Computed values

Within PBEsol, Al2Ga3InN6 (space group C222) is found to have a calculated max. energy gap near EF of 1.763 eV and a calculated gap between the highest occupied and lowest unoccupied levels of 1.763 eV.